Compound; System; Theory; Remark; Result
a-InGaZnO (In:Ga:Zn = 4:2:3); Ga atom (bonded to 5 O at 1.86 to 2.14 Å), defect-free, quenched sample 2; LAK on r2SCAN geometries; "such values missed their lab check; a learned potential made the glass"; C_Q (e²qQ/h) of ⁷¹Ga 29.5 MHz
clean InAs(001) β2(2×4); reaction AsH3(g) → AsH2* + H* (dissociative adsorption) at the two atoms of one dimer (bare As and bare As), the dimer is a top one, 2.96 nm² cell; RPBE//r2SCAN+rVV10; not checked against measurements; "energy of adsorption before reaction, with negative values for bound states 0.00 eV; energy of reaction, from isolated reactants to product 0.56 eV"
splitting of a free SF4 molecule into neutral SF3 and F fragments; -; CCSD(T)//ωB97X-D3(BJ); not checked against measurements; bond dissociation energy (BDE) at 0 K 4.07 eV
low-density amorphous structure of InGaZnO4 at 5.53 grams per cubic centimetre; nearest metal to an H on metal at an O vacancy holding two H (charge 0); r2SCAN ΔSCF; "not checked against measurements; a learned potential made the glass; some sites aren't minima in HSE06"; "mean In 3d core-level binding-energy shift over 6 In sites (relative to the In mean in the defect-free film) 0.05 eV; lower end of the range of In 3d binding-energy shifts ΔEb at 6 In sites (zero at the In mean of the film without defects) -0.20 eV; In 3d core-level shift (CLS) from the mean In 3d BE of the defect-free film, maximum across the 6 sites that are In 0.19 eV; 1-sigma scatter of the In 3d core-electron binding energy shift (ΔCEBE) across 6 sites where the atom concerned is indium 0.14 eV"
the reaction CHCC* → CH* + C2* on Al-terminated θ-CuAl2(001); -; r2SCAN+rVV10//rev-vdW-DF2; "the same calculation in rev-vdW-DF2 missed its lab check; the surface itself rearranges"; forward activation barrier from the adsorbed reactant 1.26 eV
α-cristobalite SiO2(101) slab with single (Q3) silanols at a coverage of 4.9 nm⁻²; "Zr atom (in C6H20HfN3O3Zr; bonded to 3 O, and to 2 O of the surface) of the adsorbed product of the step Zr-O-H* + Hf(NMe2)4 → Zr-O-Hf(NMe2)3* + HNMe2 (earlier: ZrCl4 binds at O-H and loses Cl as HCl, then H2O replaces the grafted group's Cl with OH, releasing HCl (three times)), coverage 0.61 per nm²"; PBEsol ΔSCF on r2SCAN+rVV10 geometries; "not checked against measurements; the product may have lower forms; less sure, as electrons probably drifted into a level that the hole pulls down; less sure for a transition metal in a compound"; Zr 3d5/2 CLS relative to Zr coordinated to 4 Cl in an isolated ZrCl4 molecule -1.57 eV
Mo(CH3C(CH2)(CH3)N)((CH3)3CN)(N(CH3)2)2 adsorbed on Si-terminated hexagonal MoSi2(10-11); -; r2SCAN+rVV10//rev-vdW-DF2; "the same calculation in rev-vdW-DF2 missed its lab check; some starts fell apart, so it may be short-lived"; ΔE_form (ref. Mo(s), CH4(g), NH3(g), H2(g)) 8.96 eV
Mo (110), bare; "reaction [C2H3O]* + Hf(NMe2)4 → NMe2* + [C2H3O]Hf(NMe2)3* (Hf(NMe2)4 = tetrakis(dimethylamido)hafnium) at a full inhibitor layer of acetic acid (bound by AcOH → C2H3O* + O* + ½ H2; 3.9 per nm²), 1.54 nm² cell, gas at 10 Pa"; transition-state theory on r2SCAN+rVV10; "not checked against measurements; the product can fall back, so it assumes a further step that takes 1 s; with estimated vibrations"; "common logarithm of the net per-site reaction rate in s⁻¹ at 150 °C, competition from other reactions ignored -10.0; common logarithm of the net per-site reaction rate in s⁻¹ at 250 °C, competition from other reactions ignored -11.7; common logarithm of the net per-site reaction rate in s⁻¹ at 350 °C, competition from other reactions ignored -12.9"
atomic H adsorbed on Ru(0001) precovered with 9.8 NH per nm²; 1.02 nm² cell; r2SCAN+rVV10//rev-vdW-DF2; the same calculation in rev-vdW-DF2 missed its lab check on clean surfaces; "H2(g)-referenced formation energy -0.30 eV; adsorption energy difference from the bare surface (positive if weaker) 0.43 eV"
W adatom on a free-standing 1H-WS2 monolayer with two neighbouring V_S2 column vacancies, top and bottom S missing in each; where it lands, in a periodic sheet of 77 atoms; r2SCAN+rVV10; -; "ε_HOMO relative to E_vac on the atom's side -5.26 eV; E_LUMO vs. vacuum level on the side with the atom -4.45 eV"
a-InGaZnO (In:Ga:Zn = 3:1:2); Zn atom (bonded to 4 O at 1.93 to 2.14 Å), defect-free, quenched sample 6; r²SCAN; "such values missed their lab check; a learned potential made the glass"; "⁶⁷Zn quadrupole coupling constant (C_Q) 30.2 MHz; quadrupolar asymmetry parameter ηQ 0.59"
reaction Al(Me-amd)(CH3)2* → Al(Me-amd)(CH3)* + CH3* on Rh(111); Me-amd: N,N'-dimethylacetamidinate; rev-vdW-DF2; -; "Al-C bond length in the transition state (breaking bond) 2.45 angstrom; magnitude of the imaginary vibrational wavenumber at the saddle point, slab kept rigid 70 1/cm; Bader charge on the adsorbate in the transition state (net) 0.47 e; ΔE_ZPE‡ for the forward reaction -0.06 eV"
Co/Si-terminated CoSi(100) with one Co atom 0.9 Å below the surface replaced by O; O relaxes off the site; r2SCAN+rVV10 on rescaled rev-vdW-DF2 geometries; "the same calculation in rev-vdW-DF2 missed its lab check on pure metals; the slab may have a lower magnetic state"; segregation energy E_seg with respect to the same type of site at a depth of 4.3 Å (negative if this site is favoured) -2.67 eV
aqueous cleavage of the Si-H bond of Si(OSiH3)3-H (a cluster model of silicon's native oxide) by two HF; 3 further explicit waters, etchant at 1 mol/L, its parts already together, associative path; ωB97M-V/SMD//B3LYP-D4; "this method missed its lab check; the change with temperature is unreliable"; "activation free energy at 80 °C (largest rise from the reactants or any earlier minimum) 102.7 kJ mol⁻¹; common logarithm of the transition-state theory (TST) rate per bond per second with 1 molar pre-associated etchant at 80 °C -2.3"
gaseous TaCl2(OH); name: dichloro(hydroxo)tantalum; ωB97X-D3(BJ); a ground state's spin is unsure; "stockholder (Hirshfeld) charge on Ta 0.40 e; Hirshfeld atomic charge of each Cl -0.15 e; total Hirshfeld charge on the hydroxido ligand -0.09 e"
V_O–N complex (2 N in place of 2 O next to the vacancy) near the a-SiO2/a-InGaZnO4 interface in model 2; 2.3 Å into the amorphous InGaZnO4 from interface 1; TASK; "one site in one model; a metastable level in HSE06; the glass itself may hold the carrier; the defect moves or rebonds away from this site; includes a wider rearrangement of the stack; the same calculation in HSE06 missed its lab check"; (+1/0) charge transition level above the a-InGaZnO4 VBM 0.37 eV